Q: What does GGA-PBEsol give for ZrPbO₃ (space group P4mm) ((001) plane strained biaxially by -1%) (remark: without LO-TO splitting)?
A: The highest zone-center phonon frequency is 566 cm-1.